{"compound": "β-PbF2 (111) surface", "system": "reaction PbH* + F* → Pb vacancy + PbHF(g) at a top Pb atom (originally bonded to 7 F), 1.35 nm² surface cell", "method": "rev-vdW-DF2//r2SCAN+rVV10", "remark": "not checked against measurements; may include a rearrangement of the surface; the vacancy's form may be peculiar to r2SCAN+rVV10", "etch product desorption energy [eV]": 2.33}
{"compound": "(111) CaF2", "system": "reaction Ca(C2H5)2* → Ca vacancy + Ca(C2H5)2(g) at a top Ca atom (originally bonded to 7 F), 1.52 nm² surface cell", "method": "ωB97M-V//r2SCAN+rVV10", "remark": "not checked against measurements", "etch product desorption energy [eV]": 5.81}
{"compound": "(111) BaF2", "system": "reaction Ba(CO)2* + 2 F* → Ba vacancy + BaF2(CO)2(g) at a top Ba atom (originally bonded to 7 F), 1.48 nm² surface cell", "method": "HSE06-D3(BJ)//r2SCAN+rVV10", "remark": "not checked against measurements; a state may be metastable", "etch product desorption energy [eV]": 5.77}
{"compound": "(01-12) InF3", "system": "reaction In(NMe3)* + 3 F* → In vacancy + InF3(NMe3)(g) at a top In atom (originally bonded to 6 F), 1.17 nm² surface cell", "method": "RPBE//r2SCAN+rVV10", "remark": "not checked against measurements; a state may be metastable", "etch product desorption energy [eV]": 2.38}
{"compound": "HfF4(100)", "system": "reaction Hf(N2H4)2* + 4 F* → Hf vacancy + HfF4(N2H4)2(g) at a top Hf atom (originally bonded to 6 F), 1.52 nm² cell", "method": "ωB97M-V//r2SCAN+rVV10", "remark": "not checked against measurements", "etch product desorption energy [eV]": 4.83}
{"compound": "(10-14) FeCl2", "system": "reaction Fe(TMEDA)* + 2 Cl* → Fe vacancy + FeCl2(TMEDA)(g) (TMEDA = tetramethylethylenediamine) at a top Fe atom (originally bonded to 5 Cl), 1.50 nm² surface cell", "method": "rev-vdW-DF2//r2SCAN+rVV10", "remark": "not checked against measurements; includes a rearrangement of the surface; its electronic state is in doubt; the vacancy's form may be peculiar to r2SCAN+rVV10", "etch product desorption energy [eV]": 0.78}
{"compound": "(001) SnF4", "system": "reaction SnI4* → Sn vacancy + SnI4(g) at a top Sn atom (originally bonded to 6 F), 1.65 nm² surface cell", "method": "rev-vdW-DF2//r2SCAN+rVV10", "remark": "not checked against measurements; a state may be metastable", "etch product desorption energy [eV]": 1.46}
{"compound": "adsorbate-free amorphous Al2O3", "system": "reaction AlCl3(PMe3)* + 3 H* (on O) → Al vacancy holding 3 H + AlCl3(PMe3)(g) at a top Al atom (originally bonded to 3 O), 1.11 nm² surface cell", "method": "r2SCAN+rVV10", "remark": "not checked against measurements; a state may be metastable; one patch of a glass that a learned potential made", "etch product desorption energy [eV]": 2.54}